Calculated properties

* H-covered Ge(111), gain peak (mostly the symmetric As-H stretch of AsH2 bonded to Ge) in the infrared difference spectrum (after less before, reacting groups only, field normal to the surface, 20 cm-1 line width) of the step AsH3(g) + H* → AsH2* + H2(g) (at a surface Ge atom), 1.2 nm² cell: r2SCAN+rVV10 (remark: not checked against measurements; the product may have lower forms) infrared intensity gained (per cell, as that of one line of the same height) 2.2 km/mol
* AlN(10-10) with OH and H coadsorbed one per site on all first-layer Al and N atoms respectively, gain peak (mostly the Si-O stretch of O bonded to Al and Si) in the infrared difference spectrum (after less before, reacting groups only, field normal to the surface, 20 cm-1 line width) of the step O-H* + SiMe3(NMe2) → O-SiMe3* + HNMe2, slab model with a cell area of 0.9 nm²: r2SCAN+rVV10 (remark: not checked against measurements; the product may have lower forms) infrared intensity gained (per cell, as that of one line of the same height) 240 km/mol
* bare α-quartz SiO2(0001), closed by siloxane bridges, gain peak (mostly the antisymmetric deformation of CH3 bonded to Si) in the infrared difference spectrum (after less before, reacting groups only, field normal to the surface, 20 cm-1 line width) of the step SiMe3(NMe2) → SiMe3* + NMe2*, 1.4 nm² cell: r2SCAN+rVV10 (remark: not checked against measurements; the product may have lower forms) infrared intensity gained (per cell, as that of one line of the same height) 7.3 km/mol
* clean Si0.25Ge0.75(001)-2×1, gain peak (mostly the scissor of BH2 bonded to Si) in the infrared difference spectrum (after less before, reacting groups only, field normal to the surface, 20 cm-1 line width) of the step BH3(g) → BH2* + H* (at the two atoms of one dimer (bare Si and bare Si)), 2.5 nm² cell: r2SCAN+rVV10 (remark: not checked against measurements; the product may have lower forms) infrared intensity gained (per cell, as that of one line of the same height) 12 km/mol